Calculated properties

According to HSE06 on r²SCAN geometries, an O atom (bonded to 3 In; 3.15 Å from the defect) at an O vacancy (charge +2; the missing O was bonded to 3 In; nearest metals In at 2.2 Å, In at 2.4 Å, In at 2.6 Å, In at 3.2 Å and In at 3.6 Å) in In2O3 (amorphous) (remark: such values missed their lab check; a learned potential made the glass) has a quadrupole coupling C_Q of ¹⁷O of 6.32 MHz. At the HSE06 on r²SCAN geometries level, an O atom (bonded to 1 In, 1 Ga and 2 Zn at 1.86 to 2.29 Å) in amorphous InGaZnO4 quenched at 270 K/ps (quenched structure 6, no defects) (remark: such values missed their lab check; a learned potential made the glass) shows a quadrupole coupling C_Q of ¹⁷O of -3.35 MHz. At the HSE06 on r²SCAN geometries level, an O atom (bonded to 1 Ga and 3 Zn; 3.41 Å from the defect) at an O vacancy (charge 0; the missing O was bonded to 1 Ga and 2 Zn; nearest metals Zn at 1.4 Å, Ga at 1.5 Å, Zn at 2.2 Å, Ga at 3.2 Å and Ga at 3.5 Å) in a-Ga-Zn-O (cation ratio Ga:Zn = 1:2) (remark: such values missed their lab check; a learned potential made the glass) shows a quadrupole coupling C_Q of ¹⁷O of 2.70 MHz. At the r²SCAN level, an O atom (bonded to 2 In, 1 Ga and 1 Zn; to 2 In and 1 Zn without the defect; 2.49 Å from the defect) at interstitial H (charge -1; as H on metal; nearest metals In at 1.8 Å, In at 2.1 Å, Zn at 2.5 Å, Ga at 2.5 Å and Zn at 3.2 Å) in a-In–Ga–Zn–O with cation ratio In:Ga:Zn = 4:2:3 (remark: such values missed their lab check; a learned potential made the glass; usually not the lowest form at this charge) shows a quadrupole coupling C_Q of ¹⁷O of -1.93 MHz and a field-gradient asymmetry η of 0.48. According to HSE06 on r²SCAN geometries, an O atom (bonded to 2 Ga and 1 Zn; 3.22 Å from the defect) at an O vacancy (charge +2; the missing O was bonded to 3 Ga; nearest metals Ga at 2.5 Å, Ga at 2.6 Å, Ga at 2.8 Å, Zn at 3.5 Å and Ga at 3.6 Å) in a-In–Ga–Zn–O with cation ratio In:Ga:Zn = 1:2:1 (remark: such values missed their lab check; a learned potential made the glass; includes a lasting rearrangement of the glass) has a quadrupole coupling C_Q of ¹⁷O of 6.10 MHz. At the r²SCAN level, an O atom (neighbours Ga at 1.87 Å (which has 4 O), Zn at 1.98 Å (4 O), Zn at 1.99 Å (4 O), In at 2.54 Å (4 O); 3.35 Å from the defect) at an O vacancy (charge 0; the missing O was bonded to 2 In and 1 Ga; nearest metals Ga at 1.5 Å, In at 1.8 Å, In at 2.5 Å, Ga at 3.4 Å and Zn at 3.5 Å) in a-In–Ga–Zn–O with cation ratio In:Ga:Zn = 3:1:2 (remark: such values missed their lab check; a learned potential made the glass; the sign means little, as η is near 1) shows a quadrupole coupling C_Q of ¹⁷O of -2.55 MHz and a field-gradient asymmetry η of 0.98. At the LAK on r²SCAN geometries level, an O atom (bonded to 3 In; 3.03 Å from the defect) at an O vacancy holding two H (charge 0; as two H on metals; the missing O was bonded to 2 In, 1 Ga and 1 Zn; nearest metals In at 1.8 Å, Ga at 2.1 Å, Zn at 2.4 Å, In at 2.4 Å and In at 3.4 Å) in a-In–Ga–Zn–O with cation ratio In:Ga:Zn = 2:3:1 (remark: such values missed their lab check; a learned potential made the glass) shows a quadrupole coupling C_Q of ¹⁷O of 5.20 MHz. According to r²SCAN with semicore states, an O atom (bonded to 1 In and 3 Zn at 1.96 to 2.23 Å) in amorphous In-Ga-Zn oxide (In:Ga:Zn = 1:3:6) (defect-free, quenched sample 2) (remark: such values missed their lab check; a learned potential made the glass) has a quadrupole coupling C_Q of ¹⁷O of -2.73 MHz. At the HSE06 on r²SCAN geometries level, an O atom (bonded to 2 In and 2 Zn; 3.24 Å from the defect) at interstitial H (charge +1; as a hydroxyl; nearest metals Zn at 2.3 Å, Zn at 2.5 Å, In at 2.7 Å, Zn at 2.7 Å and In at 2.9 Å) in a-In-Zn-O (cation ratio In:Zn = 1:1) (remark: such values missed their lab check; a learned potential made the glass; includes a lasting rearrangement of the glass; the sign means little, as η is near 1) shows a quadrupole coupling C_Q of ¹⁷O of -1.59 MHz. According to LAK on r²SCAN geometries, an O atom (bonded to 1 Ga and 2 Zn; 2.65 Å from the defect) at an O vacancy holding one H (charge -1; as H on metal; the missing O was bonded to 1 Ga and 2 Zn; nearest metals Zn at 2.0 Å, Zn at 2.0 Å, Ga at 2.1 Å, In at 2.6 Å and Ga at 3.3 Å) in a-In–Ga–Zn–O with cation ratio In:Ga:Zn = 5:1:3 (remark: such values missed their lab check; a learned potential made the glass; metals trap two of the electrons, and in HSE06 such forms are almost never as stable as charge +1) has a quadrupole coupling C_Q of ¹⁷O of 4.10 MHz. According to r²SCAN with semicore states, an O atom (bonded to 1 In and 2 Ga at 1.81 to 2.08 Å) in amorphous In-Ga oxide (In:Ga = 2:1) (defect-free, quenched sample 1) (remark: such values missed their lab check; a learned potential made the glass) has a quadrupole coupling C_Q of ¹⁷O of 4.86 MHz. At the HSE06 on r²SCAN geometries level, an O atom (bonded to 1 In and 2 Ga at 1.82 to 2.14 Å) in a-In-Ga-O (cation ratio In:Ga = 1:1) (quenched structure 3, no defects) (remark: such values missed their lab check; a learned potential made the glass) shows a quadrupole coupling C_Q of ¹⁷O of 5.72 MHz.